Calculated properties

Crystal; Symmetry; Case; Functional; H − H(P63/mmc) [meV per atom]
tetragonal ScRbO2; P4/nmm; under 3 GPa; DFT (r2SCAN); 68.01